Computed values

When NiPt2Ta3 in P2_1/m is calculated with GGA-PBEsol, the mean first-shell distance ⟨R⟩ for the Ta site is 2.873 Å.
When Ta2O5 (ditantalum pentoxide) in Pnma (with the lattice vectors of V2O5) is calculated with r²SCAN (remark: doubtful: the result may have an error that comes from the set-up or the analysis), the mean first-shell distance ⟨R⟩ for the Ta site is 1.902 Å.
When Al2PtTa4Nb in Pm is calculated with r²SCAN (remark: doubtful: the result may have an error that comes from the set-up or the analysis), the mean first-shell distance ⟨R⟩ for the Ta site is 2.848 Å.
When Ta4CoAl3 in Cm is calculated with r²SCAN, the mean first-shell distance ⟨R⟩ for the Ta site is 2.918 Å.
We ran rev-vdW-DF2 on Ta3AsS6 in P2_1/m and found that its mean first-shell distance ⟨R⟩ for the Ta site is 2.515 Å.